Computed values

Crystal	Space group	System	Method	Remark	Work function φ [eV]
NaCl-type ThSb(0 0 1)	-	9.4 Å thin film	r2SCAN+rVV10	-	3.26
Ga2Ca(10-10)	P63/mmc	3.8 Å thin film	r2SCAN	-	3.25
ordered Hf0.5Zr0.5O2	-	thin (001)-oriented layer, t_film ≈ 7 Å, surface ∥ parent {100}_tet, S replacing the outermost O	PBEsol	-	4.34
NiCoTiSi6(1 0 0)	I4mm	7.2 Å thin film	PBE	-	4.69
CoRh(11-20)	R-3m	9.1 Å thin film	PBE	-	4.46
MoWTaP3(0 1 0)	Amm2	9.7 Å thin film	PBE	-	4.21
CoCu3Sn4	P-3m1	(10-10) surface, 10.4 Å film	PBEsol	-	4.31
Cr3VB3C(0 1 0)	Amm2	4.4 Å thin film	LDA	doubtful	4.57
L10 NiCo(1 1 0)	P4/mmm	8.6 Å thin film	r2SCAN	-	4.65
FePd	R-3m	(11-20) surface, 6.7 Å film	PBE	-	4.15
Cu5Au2(1 0 0)	C2/m	13.1 Å thin film	PBE	-	4.68
In4CuAg(1 0 0)	I422	10.3 Å thin film	PBE	-	3.87